Calculated properties

- Pd$_2$ScSi$_2$ (Cmc2$_1$, #36): r²SCAN 400–700 nm absorption cross section per volume of a sphere in water in the small-particle limit 17 μm²/μm³, 700–1350 nm absorption cross section per volume of a sphere in water in the small-particle limit 5.9 μm²/μm³
- AuNi$_3$Sc$_4$ (R$\bar{3}$m, #166): r²SCAN 400–700 nm absorption cross section per volume of a sphere in water in the small-particle limit 22 μm²/μm³, 700–1350 nm absorption cross section per volume of a sphere in water in the small-particle limit 10 μm²/μm³